Task: estimate the DFT-LDA result for a (11$\bar{2}$0)-oriented surface of rhombohedral Hf$_3$N (hafnium nitride) [#167] (11.0 Å film).
Answer: computed band gap E$_g$ 0.0 eV

Q: What does GGA-PBEsol give for Nb on the Hf site in tetragonal HfIrAl$_5$ intermetallic [#123] (1 in 4)?
A: The electronic density of states near the Fermi level (within about 0.4 eV) is 0.378 states/eV per atom.